First-principles data

Calculations on the (110) surface of NiAlS2 [I-42d] (3.7 Å film) with mBEEF (remark: doubtful: it includes the strain energy of another functional's geometry) yield a surface energy of 0.3 J/m².

With BEEF-vdW, we obtain for the (100) facet of MoFr₂OCl₅ [I4mm] (3.6 Å slab) (remark: doubtful: it includes the strain energy of another functional's geometry) a surface energy of 0.2 J/m².

With HSE06, we obtain for the (100) facet of NiCaPN [P4/nmm] (5.4 Å slab) (remark: doubtful: it includes the strain energy of another functional's geometry) a surface energy of 1.3 J/m².

With PBEsol, we obtain for the (101) facet of Ir₃Hf₂Mg [P4/mmm] (15.0 Å slab) a surface energy of 2.5 J/m².

Calculations on the (110) surface of Sc5MnCu4 [P4/mmm] (9.0 Å film) with HSE06 (remark: doubtful: it includes the strain energy of another functional's geometry) yield a surface energy of 1.2 J/m².

With optB88-vdW, we obtain for the (10-10) surface of PdSn [P63/mmc] (7.1 Å film) (remark: doubtful: it includes the strain energy of another functional's geometry) a surface energy of 1.0 J/m².

With PET-OMat-S (machine-learned potential), we obtain for the (001) facet of AlW₅Ta₆ [Immm] (6.8 Å slab) a surface energy of 3.0 J/m².

Calculations on the (001) facet of Zn₂AuPd₆ [Fmmm] (12.0 Å slab) with MACE-MPA-0 (machine-learned potential) yield a surface energy of 1.4 J/m².